According to EV93, the (101) facet of copper zirconium fluoride (Cu2ZrF8) in No. 97 (14.1 Å thin film) has a largest spin moment on one atom of 0.741 μB.
At the r²SCAN level, the point defect Ge(In) (10-fold site) in Sr-In compound Sr3In11 in No. 12 (1/22 substitution) shows a substitution energy of 0.49 eV.
According to HSE06, the La-Ag-Pb compound LaAgPb in No. 186 has a density of states within about 0.2 eV of the Fermi level of 0.132 states/eV per atom.
According to LDA, BaIrAs2 in Cmcm has a density of states within about 0.2 eV of the Fermi level of 0.433 states/eV per atom.
At the r²SCAN level, gallium aluminum phosphide (Ga6AlP7) in No. 160 shows a calculated widest gap near the Fermi level of 1.860 eV and a calculated gap between filled and empty levels of 1.860 eV.
At the r²SCAN level, magnesium thallium chloride (MgTl2Cl4) in No. 12 shows a calculated widest gap near the Fermi level of 3.651 eV and a calculated gap between filled and empty levels of 3.651 eV.
According to PET-OMat-S (machine-learned potential), the neutral point defect Sn(Pt) (site 2 of 5) in Ti-Pt-Sn compound TiPt12Sn3 in No. 123 (32-atom supercell, elemental reference states) has a defect formation energy of 1.91 eV.
At the SOGGA11 level, the point defect Hg(Al) (site 8 of 15) in Co-Al compound Co4Al13 in No. 58 (1/78 substitution) shows a density of states within about 0.4 eV of the Fermi level of 0.308 states/eV per atom.